Crystal & Space group & Method & Remark & Mean electron mass [electron masses] \\
\hline
CuNCO & Cmcm & PBEsol+D3(BJ) & - & 0.57 \\
CsNaIn2O2 & Cm & DFT-LDA & - & 0.41 \\
Ga6AlAsSb6 & Imm2 & HISS+SOC & doubtful & 0.15 \\
Na4BaP2 & R-3m & optB88-vdW & - & 0.14 \\
ScTaO4 & P21/c & DFT (PBEsol) & - & 0.65 \\
BaSrMgTe3 & Cmcm & r2SCAN+D3(BJ)-ATM & - & 0.41 \\
YGaCO & R-3m & DFT-LDA & - & 0.55 \\
CsScSe2 & R-3m & DFT (r2SCAN) & - & 0.56 \\
Mg2CdZnO4 & P-4m2 & BLYP & - & 0.26 \\
Na2TeO4 & I-42m & DFT-LDA & - & 0.60 \\
Fr2CsK3Br6 & C2/m & DFT (r2SCAN) & - & 0.37 \\
CaSnTeO6 & P312 & optPBE-vdW & - & 0.42 \\
Lu3AgO6 & P-1 & WC & - & 1.20 \\
In6P3As2Sb & Pmm2 & DFT (r2SCAN) & doubtful: the gap is so narrow that the bands may be inverted & 0.03 \\
Li3Lu2ScSe6 & P-31m & DFT (r2SCAN) & - & 0.62 \\
ScIn2N3 & Immm & DFT (PBEsol) & - & 0.13 \\
Cs2HgBr3Cl & Cm & DFT (PBEsol) & doubtful: it relaxed to a cell whose proportions differ from the given one's by over 8% & 0.34 \\
Rb2ScCl5 & P4/mmm & DFT (PBEsol) & doubtful & 2.55 \\
rocksalt CsF & - & vdW-DF2 & - & 0.41 \\
MgCdHgSe3 & Cm & DFT-LDA & - & 0.05 \\
AgCaSbO4 & I-4 & DFT (PBEsol) & - & 0.48 \\
SrPb2Se3 & P-3m1 & SCAN+rVV10 & - & 0.20 \\
TiSiO4 & F-43m & SCAN & - & 3.70 \\
Sr2MgSe3 & P-3m1 & GLLB-SC & - & 0.43 \\